Computed values

compound; space group; system; method; remark; result
free-standing (-101) slab of monoclinic (P21/c) ZrO₂ with 8 cation layers; -; NH substituted for O on both faces, 1 per face per 35 Å² cell; r2SCAN+rVV10; not checked against measurements; "mean metal–ligand bond distance ⟨d⟩ in metal layer 1 numbered from the surface and averaged over the two faces 2.101 Å; mean metal–ligand bond distance ⟨d⟩ in metal layer 2 numbered from the surface and averaged over the two faces 2.142 Å; mean metal–ligand bond distance ⟨d⟩ in metal layer 3 numbered from the surface and averaged over the two faces 2.147 Å; mean metal–ligand bond distance ⟨d⟩ in metal layer 4 numbered from the surface and averaged over the two faces 2.144 Å"
gallium nitride (GaN); P6₃mc, No. 186; wurtzite, uniaxial compression along [10-10], all other stress components relaxed; DFT (r2SCAN); -; "lateral strain ε_lat parallel to [-12-10] at 0.8% axial shortening 0.3 %; lateral strain ε_lat parallel to [-12-10] at 2% axial shortening 0.7 %; lateral strain ε_lat parallel to [-12-10] at 4% axial shortening 1.5 %; lateral strain ε_lat parallel to [-12-10] at 6% axial shortening 2.4 %; lateral strain ε_lat parallel to [-12-10] at 8% axial shortening 3.4 %; lateral strain ε_lat parallel to [-12-10] at 10% axial shortening 4.5 %"
α-quartz silica; -; complex of the H interstitial and the H interstitial (Hᵢ–Hᵢ), charge -1, spin 1/2, about C2 symmetry, nucleus: O with 2 Si at 1.58 to 1.69 Å, 2.61 Å from the atom with the most spin, mean of 2 alike; r2SCAN on HSE06 geometries; "this charge is never the stable one; in a test radical the isotropic part was over 25% off the all-electron value"; "¹⁷O isotropic hyperfine coupling constant -6.97 MHz; ¹⁷O anisotropic HFCC A_aniso (A∥ = A_iso + 2A_aniso) -3.87 MHz"
c-indium oxide; -; Na interstitial (Naᵢ); hybrid DFT (HSE06); -; shortest Na–O bond length, q = +1 2.27 Å
bare amorphous InGaZnO₄ substrate; -; "surface O atom (bonded to Ga, Zn and In, and to Hf of the adsorbate; 1.7 Å below the adsorbate-free surface's top heavy atom) beside intact adsorbed HfCl4, coverage = 0.86/nm2"; HSE06 ΔSCF on r2SCAN+rVV10 geometries; "its lab check passed, but had no case like this; one small patch, and a learned potential made the glass"; "EB(O 1s) (adsorbate-free surface E_vac = 0, calibrated to one experimental line) 536.51 eV; EB(O 1s) − EB(substrate O 1s) 0.47 eV"
amorphous Ga-Zn oxide (Ga:Zn = 5:1); -; "O atom (neighbours Ga at 1.82 Å (which has 4 O), Ga at 1.97 Å (6 O), Ga at 2.01 Å (4 O); 2.64 Å from the defect) at an O vacancy (charge +1; the missing O was bonded to 3 Ga; nearest metals Ga at 1.9 Å, Ga at 2.1 Å, Ga at 2.2 Å, Zn at 2.9 Å and Ga at 3.0 Å)"; HSE06 on r2SCAN geometries; "a learned potential made the glass; it may ionize in a larger cell; this form is never the stable one in HSE06"; "local s spin magnetization inside the PAW sphere 0.010 electrons; p-orbital spin population in the atom's PAW sphere 0.043 electrons"
diamond cubic silicon; Fd-3m, No. 227; complex of a substitutional Ga dopant and a substitutional In dopant (GaSi–InSi), charge-state-specific ground-state geometry; hybrid DFT (HSE06); "the pair may not be bound; a charge isn't stable at this strain"; "strain-induced change in formation energy of the defect in charge state -2 with the Fermi level at the valence band maximum, most favourable orientation, (001) biaxial strain of -2% 22 meV; strain-induced change in formation energy of the defect in charge state -2 with the Fermi level at the valence band maximum, most favourable orientation, (001) biaxial strain of +2% -571 meV; ΔE_form (-1% strain, uniaxial stress ∥ [110], q = -2, EF at VBM, most stable orientation) -99 meV; ΔE_form (+1% strain, uniaxial stress ∥ [110], q = -2, EF at VBM, most stable orientation) -135 meV"
the reaction Ru(tmm)(CO)3(g) + 2 O3(g) → Ru(s) + 2 CO2(g) + 5 CO(g) + 3 H2(g); -; tmm: trimethylenemethane; optB88-vdW//rev-vdW-DF2; this method missed its lab check, putting depositions too far uphill; "ΔE_rxn (electronic) -10.07 eV; reaction free energy at 200 °C with each gas at 1 bar -15.40 eV; reaction free energy at 300 °C with each gas at 1 bar -16.37 eV; reaction free energy at 400 °C with each gas at 1 bar -17.32 eV"
monoclinic hafnium oxide; -; O self-interstitial (Oᵢ), N↑ − N↓ equivalent to 1 μB at q = -1 and 0 μB at q = -2; DFT (r2SCAN); "one charge is never the lowest (negative U); from an extrapolated curve; such values missed their lab check"; "reorganisation energy λ for q = -1, starting at the q = -2 equilibrium geometry 1.33 eV; S (q = -1, from the q = -2 geometry) 48"
Cu(100) surface carrying 7.9 adsorbed chlorine atoms per nm², with no termination before adsorption; -; reaction Cl(g) → Cl(surface), 1.01 nm^2 surface supercell; RPBE//r2SCAN+rVV10; r2SCAN+rVV10 missed its lab check; coverage-averaged reaction energy, 0 → this coverage -2.83 eV
Al(CH₃)F* on Mo(321); -; -; optB88-vdW//rev-vdW-DF2; the same calculation in rev-vdW-DF2 missed its lab check; formation energy taking Al(s), CH₄(g), HF(g) and H₂(g) as the reference states -2.89 eV
tungsten disilicide (WSi₂); I4/mmm, No. 139; Ti interstitial (Tiᵢ); optB86b-vdW on r2SCAN geometries; "not checked against measurements; may not be converged with the cell's size"; solution energy of Ti relative to bulk Ti 6.19 eV
amorphous phase of In-Ga-Zn-O with 1:1:4 cation stoichiometry; -; "O atom (neighbours Zn at 1.95 Å (which has 3 O), Zn at 1.95 Å (4 O), Zn at 1.96 Å (4 O), Zn at 2.18 Å (5 O); 3.51 Å from the defect) at an O vacancy (charge +1; the missing O was bonded to 4 Zn; nearest metals Zn at 2.0 Å, Zn at 2.1 Å, Zn at 2.2 Å, Zn at 3.2 Å and Zn at 3.3 Å)"; HSE06 on r2SCAN geometries; "not checked against measurements; a learned potential made the glass; this form is never the stable one in HSE06"; "A_iso(¹⁷O) -39.3 MHz; ¹⁷O HFC tensor principal value of least magnitude -31.2 MHz; intermediate-magnitude principal value of the ¹⁷O hyperfine tensor -31.5 MHz; ¹⁷O hyperfine coupling Azz (largest-magnitude principal value) -55.3 MHz"
amorphous phase of In-Ga-Zn-O with 1:1:2 cation stoichiometry; -; "Zn atom (neighbours O at 1.91, 1.94 and 2.04 Å; H at 1.68 Å; nearest metal Zn at 2.72 Å; 1.68 Å from the defect) at an O vacancy holding one H (charge +1; as H on metal; the missing O was bonded to 1 In, 1 Ga and 2 Zn; nearest metals Zn at 2.0 Å, Zn at 2.0 Å, In at 2.2 Å, Ga at 2.5 Å and Zn at 3.4 Å)"; r2SCAN ΔSCF; "not checked against measurements; a learned potential made the glass; without the cell's charged background, about 0.2 eV higher per unit of positive charge"; ΔBE(Zn 2p) relative to the Zn mean in the defect-free film 0.47 eV
the gas-phase reaction InEt3 + H2S → InEt2(SH) + C2H6; -; -; CCSD(T)//PBE0-D3(BJ); "not checked against measurements; the barrier from the reactants' complex may be much higher"; enthalpy of activation, ΔH‡, at T = 298 K for a single step, with separated reactants as the zero of enthalpy 30.0 kJ mol⁻¹
titanium disilicide (TiSi₂); Fddd, No. 70; Mo substituting for Ti at the (001) stacking fault, shift vector 1/4[110], axes chosen so that b is shortest, a intermediate and c longest; PBEsol on r2SCAN geometries; not checked against measurements; segregation energy at the site closest to the fault plane (negative = bound) -0.079 eV
bond scission in a free B(CO) molecule yielding B and CO; -; -; B2GP-PLYP-D3(BJ)//ωB97X-D3(BJ); not checked against measurements; dissociation energy at 0 K 1.00 eV
amorphous phase of In-Ga-Zn-O with 5:1:3 cation stoichiometry; -; "In atom (bonded to 5 O; 3.44 Å from the defect) at an O vacancy holding one H (charge +1; as H on metal; the missing O was bonded to 3 In and 1 Zn; nearest metals In at 2.0 Å, In at 2.2 Å, Zn at 2.2 Å, In at 2.7 Å and In at 3.5 Å)"; HSE06 on r2SCAN geometries; "such values missed their lab check, which had only other elements; a learned potential made the glass"; ¹¹⁵In quadrupolar coupling constant C_Q -124 MHz
ion-pair production in the gas phase (e + ReO₂(OH) → ReO(OH)⁺ + O⁻ + e); -; -; r2SCAN-D4//ωB97X-D3(BJ); not checked against measurements; minimum energy thermochemically required for the reaction at 0 K 13.97 eV
zirconium nitride (ZrN); Fm-3m, No. 225; freestanding 1.37 nm (100) film, 6 monolayers, 300 K, transport along [011]; PBEsol + non-self-consistent spin-orbit coupling on rescaled r2SCAN geometries; not checked against measurements; "ballistic conductance per unit width 16.4 G₀/nm; specific ballistic conductance Gb/A 0.933 ×10¹⁵ S/m²; ballistic conductance per area normalized to the bulk value 0.819; conductivity relative to bulk at the same constant relaxation time 0.761"
clean Ir(111); -; "F atom (bonded to Ir of the surface; one of 2 alike) of reacted NF3 (split into FN (on Ir) and 2 × F (on Ir)), coverage = 0.98/nm2"; r2SCAN ΔSCF on r2SCAN+rVV10 geometries; "not checked against measurements; other products may be lower"; "F 1s binding energy shift relative to F bonded to N in gas-phase NF₃ (work function of the adsorbate-free surface added) -7.49 eV; ΔBE_initial(F 1s) vs. F bonded to N in NF₃(g), with Φ of the adsorbate-free surface added -3.36 eV; core-hole screening part of the F 1s CLS relative to F bonded to N in an isolated NF₃ molecule, with the pre-adsorption surface work function added to the binding energy -4.13 eV"
an extra F atom in amorphous Ti37Al27C36; -; in one cell, at the most stable site, with nearby atoms Al 1.77, Al 1.81, Al 2.56 Å away; DFT (r2SCAN); a learned potential made the glass; "vibrational frequency ν_min of F (lowest of 3 modes, fixed host) 197 1/cm; F vibrational frequency (host atoms fixed, middle of three modes) 338 1/cm; vibrational frequency ν_max of F (highest of 3 modes, fixed host) 516 1/cm"
Al; Fm-3m; cleavage on the (311) plane, cut between atomic planes 1.20 Å apart; DFT (r2SCAN); -; "unrelaxed separation energy at an opening displacement of 0.15 Å 0.061 J m-2; unrelaxed separation energy at an opening displacement of 0.3 Å 0.212 J m-2; unrelaxed separation energy at an opening displacement of 0.45 Å 0.412 J m-2; unrelaxed separation energy at an opening displacement of 0.6 Å 0.634 J m-2; unrelaxed separation energy at an opening displacement of 0.8 Å 0.924 J m-2; unrelaxed separation energy at an opening displacement of 1.05 Å 1.237 J m-2"
the gas-phase protolysis TiCl4 + HCOOH → Ti(HCOO)Cl3 + HCl; -; -; r2SCAN-D4//ωB97X-D3(BJ); the same calculation in ωB97M-V missed its lab check on transition metals' reaction enthalpies; heat of reaction ΔH at 298 K 18.9 kJ mol⁻¹
clean Ge(111) 2×2 surface with Ge adatoms; -; "reaction SiH2Cl2(g) → SiHCl2* + H* (dissociative adsorption; SiHCl2 goes to the Ge rest atom and H to the Ge adatom) at an adatom and the nearest rest atom (bare Ge and bare Ge), periodic surface cell, 1.66 nm²"; r2SCAN+rVV10; not checked against measurements; "E_ads before reaction (negative = bound) -0.38 eV; ΔE_rxn from the separated reactants to the product -0.27 eV; E_rxn at the most stable site found (product vs. separated reactants) -0.93 eV"
titanium aluminide (TiAl); P4/mmm, No. 123; V_Al–P complex, P with 8 Ti and 4 Al neighbors; DFT (r2SCAN); run without spin, though r2SCAN would give the crystal moments; "smallest ħω of the three localized P modes in a rigid host lattice 21 meV; energy quantum of the second-highest of the three localised phosphorus vibrations with the host held fixed 21 meV; highest vibrational mode energy ħω of P (host atoms fixed) 28 meV"
polar orthorhombic (space group No. 29) ZrO₂ with Sn on 6.25% of cation sites and uncompensated V_O on 1.56% of the O sublattice; -; fully relaxed, single Zr₃₀Sn₂O₆₃ SQS; DFT (LDA); not checked against measurements; "mean static dielectric constant at fixed strain 25.2; direction-averaged optical permittivity 5.60; εaa(0) at fixed strain, a being the long axis 21.7; ε22^S (static) 26.7; εcc(0) at fixed strain, c being the polar axis 27.2"
B-doped wurtzite Ga₀.₇₅Sc₀.₂₅N with B on 12.5% of cation sites; -; fully relaxed, single Ga₃₀Sc₁₂B₆N₄₈ SQS; r2SCAN+rVV10; -; "mean Z* of Ga normal to the c axis 2.70 e; average Born effective charge of Ga along the c axis 2.79 e; mean Z* of B normal to the c axis 2.27 e; average Born effective charge of B along the c axis 2.69 e; mean Z* of Sc normal to the c axis 3.17 e; average Born effective charge of Sc along the c axis 3.43 e"
amorphous In-Ga mixed oxide with a molar In-to-Ga ratio of 3:1; -; O atom (bonded to 2 In and 1 Ga at 1.84 to 2.20 Å), pristine, quenched model 3; r2SCAN with semicore states; "such values missed their lab check; a learned potential made the glass"; ¹⁷O C_Q 5.86 MHz
wurtzite Al0.75Sc0.25N with Ga on 50% of the cation sites; -; stress-free, one quasi-random Ga24Sc12Al12N48 cell, single domain; r2SCAN+rVV10; this method missed its lab check; "piezoelectric charge coefficient (d33) 9.9 pm/V; piezoelectric charge coefficient (d31) -4.0 pm/V; piezoelectric charge coefficient (d15) -3.2 pm/V; clamped-film piezoelectric coefficient d33,f along c 6.29 pm/V"
fluorinated α-Al2O3(0001), with 15.3 F per nm²; -; reaction AlBr2* + F* + SiBr4(g) → AlBr3* + SiFBr3(g) at a top Al atom (originally bonded to 3 O and 3 F), 1.37 nm² cell; ωB97M-V//r2SCAN+rVV10; "not checked against measurements; a state may be metastable"; reaction energy of the ligand's uptake 0.71 eV
oxygen vacancy (V_O) close to the interface between amorphous Al₂O₃ and amorphous InGa₃Zn₂O₈; -; d_int = 5.2 Å (in a-Al₂O₃, from interface #1); TASK; "one site in one model; one charge is only metastable; a lower structure may be missing; the same calculation in HSE06 missed its lab check"; "thermodynamic transition level ε(+2/+1) relative to the valence band maximum of amorphous InGa₃Zn₂O₈ 2.95 eV; thermodynamic transition level ε(+2/0) relative to the valence band maximum of amorphous InGa₃Zn₂O₈ 3.05 eV"